Simulation summary

Compound	Symmetry	Case	Theory	Result
NaHS	R3m	(11-20) face, thickness t = 15.5 Å	r2SCAN+D4	computed minimum vertical band gap 3.887 eV
Co8Mn3Si5	Pm-3m	neutral Co-site vacancy, 32-atom supercell, referenced to the pure elements	r2SCAN meta-GGA	E_f 1.51 eV
MgCN2	R-3m	(11-20) face, thickness t = 4.9 Å	DFT-LDA	E_vac − E_VBM 5.37 eV
Ni2Zn2Ge	P-3m1	-	GGA-PBEsol	C33 247.8 GPa; C44 56.33 GPa; Poisson's ratio (Hill) 0.309; longitudinal acoustic velocity (polycrystalline average) 5.286 km s⁻¹; aggregate shear-wave velocity V_S 2.780 km s⁻¹; Debye temperature derived from elastic moduli 390.4 K